Computed values

Within DD-PBE0 on HSE06 geometries, a defect pair of an interstitial fluorine atom and the vacancy in elemental silicon-I (charge 0, spin 1/2, about Cs symmetry, nucleus: Si with 4 Si at 2.35 to 2.36 Å, 3.72 Å from the atom with the most spin) (remark: the isotropic part lacks core polarization) is found to have a ²⁹Si isotropic hyperfine coupling constant of -35.0 MHz and a ²⁹Si anisotropic HFCC A$_{aniso}$ (A∥ = A$_{iso}$ + 2A_aniso) of -4.38 MHz.